BaZrCl6 [C2/c, No. 15] by r²SCAN+rVV10 shifted to the HSE06 gap -> nb(589 nm) 1.87, n(589 nm) at 39° from c 1.87, principal refractive index at 589 nm (41° from a) 1.91
MnVI4 [P2/m, No. 10] by r²SCAN+U+rVV10 shifted to the HSE06 gap -> refractive index nc at 589 nm 2.21, nb(589 nm) 2.29, refractive index for 589 nm light polarised parallel to the a-axis 2.29
LiBa2GaS4 [P21/m] by r²SCAN+rVV10 shifted to the HSE06 gap -> nb(589 nm) 2.23, RI (589 nm, ⊥ bc plane) 2.27, refractive index nc at 589 nm 2.28
SrCaCrF7 [Pnma] by r²SCAN+U shifted to the HSE06 gap -> refractive index for 589 nm light polarised parallel to the a-axis 1.48, nb(589 nm) 1.47, refractive index nc at 589 nm 1.49
Pb3O(OH)2I2 [C2/m, No. 12] by r²SCAN shifted to the HSE06 gap + SOC -> principal refractive index at 589 nm (29° from a) 2.21, nb(589 nm) 2.38, n(589 nm) at 12° from c 2.62
TiVO4 [P1, No. 1] by r²SCAN+U shifted to the HSE06 gap -> n(589 nm) at 38° from c 2.33, n(589 nm) at 61° from c 2.58, principal refractive index at 589 nm (28° from b) 2.66
Mg2CoF6 [R3, No. 146] by r²SCAN+U shifted to the HSE06 gap -> refractive index perpendicular to the c axis at 589 nm 1.42, refractive index nc at 589 nm 1.41
Ba2Cd2O2TeSe [P3m1] by r²SCAN shifted to the HSE06 gap + SOC -> refractive index perpendicular to the c axis at 589 nm 2.51, refractive index nc at 589 nm 2.30
BiMo2F11 [Ibam, No. 72] by r²SCAN+U shifted to the HSE06 gap -> refractive index for 589 nm light polarised parallel to the a-axis 1.75, nb(589 nm) 1.77, refractive index nc at 589 nm 1.75
CuRhSiS4 [Imma, No. 74] by r²SCAN shifted to the HSE06 gap -> refractive index for 589 nm light polarised parallel to the a-axis 4.01, nb(589 nm) 3.86, refractive index nc at 589 nm 3.65
NaLiGe4O9 [Pca21, No. 29] by r²SCAN shifted to the HSE06 gap -> refractive index for 589 nm light polarised parallel to the a-axis 1.74, nb(589 nm) 1.75, refractive index nc at 589 nm 1.75
BaSrPtO3 [C2/m, No. 12] by r²SCAN shifted to the HSE06 gap -> refractive index nc at 589 nm 2.29, RI (589 nm, ⊥ bc plane) 2.39, nb(589 nm) 2.55